With DFT-LDA, we obtain for SnZrSe4 (space group I-4) a shear modulus (Hill average) of 7.85 GPa, a Young's modulus (Hill average) of 20.91 GPa, an elastic constant C11 of 25.28 GPa, an elastic constant C12 of 14.31 GPa and an elastic constant C13 of 19.86 GPa.